Calculated properties

With r²SCAN, we obtain for Na2CoO2 (Pnma) a highest magnetic moment on any atom of 2.16 μ_B, a net magnetization of 0.00 T and an energy of the lowest non-ferromagnetic order relative to the ferromagnetic state of -83.5 meV per magnetic atom. Calculations on OsCaK2O6 (Fm-3m, No. 225) with PBE yield an average volume per atom of 14.8 A^3/atom. With PBE, we obtain for Sr2Sn (P-62m) a net magnetic moment μ of 0.00 μ_B/atom. With HSEsol, we obtain for LaTlCs2I6 (Fm-3m, No. 225) a net magnetic moment μ of 0.00 μ_B/atom.